{"formula": "bare (-111) surface of monoclinic HfO2", "case": "surface O atom (bonded to 2 Hf, and to In of the adsorbate; level with the adsorbate-free surface's top heavy atom) beside intact adsorbed InMe3, surface coverage 0.76 nm⁻²", "xc": "r2SCAN+rVV10", "minimum O–Hf bond length [Å]": 2.01, "maximum bond distance r_max(O–Hf) [Å]": 2.07, "O(surface)-In(adsorbate) bond distance [Å]": 2.16}